Computed values

formula & symmetry & system & functional & result \\
\hline
Na$_{9}$Li$_{6}$Mg & Pm$\bar{3}$m & far pair & DFT-PBEsol & density of states N(E) averaged over approximately E$_{F}$ ± 0.4 eV 0.506 states/eV per atom \\
ScNi$_{2}$Si & P6$_{3}$/mmc & Si$_\text{Ni}^{0}$ defect, 32-atom cell & DFT (r2SCAN) & density of states N(E) averaged over approximately E$_{F}$ ± 0.4 eV 0.427 states/eV per atom \\
TiRhP & P31m & neutral Ti-on-Rh antisite, 27-atom cell & DFT-PBEsol & density of states N(E) averaged over approximately E$_{F}$ ± 0.4 eV 0.666 states/eV per atom \\
1T-hafnium ditelluride & - & - & DFT-PBEsol & density of states N(E) averaged over approximately E$_{F}$ ± 0.4 eV 0.257 states/eV per atom \\
RhNiSi$_{2}$ & P4mm & Co$_\text{Ni}$ defect, 1 in 8 & DFT (r2SCAN) & density of states N(E) averaged over approximately E$_{F}$ ± 0.4 eV 0.419 states/eV per atom \\
ordered Hf$_{0.5}$Ti$_{1.5}$CN & R$\bar{3}$m & O$_\text{i}^{0}$ defect, 32-atom cell & HSE12 & density of states N(E) averaged over approximately E$_{F}$ ± 0.4 eV 0.221 states/eV per atom \\
Be$_{2}$Hf & P6/mmm & Li$_\text{Be}$ defect, 1 in 24 & MS-B86bl & density of states N(E) averaged over approximately E$_{F}$ ± 0.4 eV 0.577 states/eV per atom \\
Tl$_{2}$InTiCl$_{6}$ & R$\bar{3}$ & Mn$_\text{Ti}$ defect, 1 in 4 & DFT-PBEsol & density of states N(E) averaged over approximately E$_{F}$ ± 0.4 eV 0.332 states/eV per atom; spin polarization near E$_{F}$ 81.15 %; total spin moment m$_{s}$ of the cell 7 μ_B; largest single-site spin moment (m$_{max}$) 4.367 μ_B \\
AlB2-type scandium diboride & P6/mmm & Mn$_\text{Sc}$ defect, 1 in 8 & HSEsol & density of states N(E) averaged over approximately E$_{F}$ ± 0.4 eV 0.199 states/eV per atom; spin polarization near E$_{F}$ -16.09 %; largest single-site spin moment (m$_{max}$) 3.932 μ_B \\
Sc4IrZn3 & P4/mmm & Ta substituting for Sc, 1 in 16 & DFT-PBEsol & density of states N(E) averaged over approximately E$_{F}$ ± 0.4 eV 0.626 states/eV per atom \\
IrCoCuSi & F$\bar{4}$3m & V$_\text{Co}^{0}$ defect, 32-atom cell & DFT-PBEsol & density of states N(E) averaged over approximately E$_{F}$ ± 0.4 eV 0.632 states/eV per atom; spin polarization near E$_{F}$ -9.51 %; total spin moment m$_{s}$ of the cell 0.986 μ_B; largest single-site spin moment (m$_{max}$) 0.747 μ_B \\
Zr4PtCu & P4/mmm & Co substituting for Pt, 1 in 4 & DFT (r2SCAN) & density of states N(E) averaged over approximately E$_{F}$ ± 0.4 eV 0.684 states/eV per atom; spin polarization near E$_{F}$ -2.21 %; total spin moment m$_{s}$ of the cell 1.076 μ_B; largest single-site spin moment (m$_{max}$) 1.629 μ_B \\